Computed values

Sn3Cd2SeTe4 (R3m) / DFT (r2SCAN) / density of states within about 0.2 eV of the Fermi level 0.063 states/eV per atom
Pb₂RuTaO₆ (P4/mmm), pressurized to 10 GPa / DFT (r2SCAN) / change in volume -4.530 %
Pb₃Zn₄S₇ (Cm) / DFT (r2SCAN) / mean electron mass 0.71 electron masses
Sc₃GaO (Pmmm) / hybrid DFT (HSE06) / volume 16.8 Å³ per atom
GeSSe (P2) / HSE06+D3(BJ) / calculated band gap 0.97 eV
Sb4SSe5 (C2/m) / MS1 / density of states within about 0.2 eV of the Fermi level 0.123 states/eV per atom
In₅GaAlP₇ (R3m), (0001) biaxial strain, ε = +2.4% / DFT (r2SCAN) / volume 25.0 Å³ per atom
O3-type NaCoO₂, -1% uniaxial strain parallel to [11̄00] / PET-OMat-S (machine-learned potential) / energy relative to the unstrained cell 0.808 meV/atom / uniaxial stress, positive in tension -2.692 GPa
SnBr₂I₂ (C2/c) / rev-vdW-DF2 / mean electron mass 0.65 electron masses
Ti₂Rh₂Co₂ZnAl (P4̄m2), P4̄m2 configuration, 33% heteroatomic pairs / DFT (r2SCAN) / lattice constant a 4.276 Å / lattice constant c 5.749 Å / density 8.083 g/cm³ / mean distance to the nearest neighbour 2.571 Å
Ge₄SiC (P3m1), pressurized to 15 GPa / DFT (r2SCAN) / change in volume -12.37 %
LaAgS (P4/nmm) / DFT-PBEsol / energy of formation -0.99 eV per atom
orpiment (As₂S₃) (P2₁/c), (010) biaxial strain, ε = +1% / r2SCAN0 / calculated smallest direct gap 3.903 eV [measured: unstrained As2S3 (phase not stated): smallest direct gap 2.9 eV (single crystal, optical absorption and reflectivity)]
ordered Hf₀.₅Ti₀.₅Ir₂Zn (I4̄m2), (001) biaxial strain, ε = -0.8% / DFT (r2SCAN) / lattice constant a 6.124 Å / lattice constant c 12.65 Å / density 15.76 g/cm³ / mean distance to the nearest neighbour 2.659 Å / shortest distance from Zn to its first shell of neighbours 2.642 Å / longest distance from Zn to its first shell of neighbours 3.237 Å
YAlB₂O₆ (R3̄) / hybrid DFT (HSE06) (remark: doubtful) / hole mass (harmonic mean over directions) 1.332 m_e
TaCoSi (F-43m) / DFT-PBEsol / energy of formation -0.69 eV per atom
ordered Ni₅Al₀.₅Ga₀.₅As (I4/mmm) / HSEsol / volume 11.5 Å³ per atom
Hf2FeCd (P4/mmm), on the lattice of Hf2FeIn / DFT-PBEsol / mean distance to the nearest neighbour 2.748 Å / mean distance from the Cd site to its 12 nearest neighbours 3.130 Å
MnPd4CuGa2 (P4/mmm) / v2-sregTM / net moment 0.00 μB per atom
Sc2Pd11AuIn2 (I4/mmm) / PET-OMat-S (machine-learned potential) / bulk modulus 139 GPa
Fe₇Sn₇F₃₄ (C2/m) / DFT (r2SCAN) (remark: not the ground state) / energy of formation -2.48 eV per atom
Bi₂RuCoO₆ (C2/m) / MACE-MPA-0 (machine-learned potential) / lowest optical phonon at the zone centre (negative if imaginary) -143.4 cm⁻¹
PtV₂S₆ (C2/m), -1% uniaxial strain parallel to [010] / r2SCAN+D3(BJ) / lattice constant a 11.71 Å / lattice constant b 3.037 Å / lattice constant c 9.649 Å / density 5.233 g/cm³ / mean distance to the nearest neighbour 2.341 Å / shortest distance from V to its first shell of neighbours 2.350 Å
CaSb₂O₄ (I4/mmm) / DFT (r2SCAN) / density 5.452 g/cm³ / mean distance to the nearest neighbour 2.119 Å / lattice constant a 3.247 Å / lattice constant c 20.09 Å / mean distance from the Sb site to its 6 nearest neighbours 2.397 Å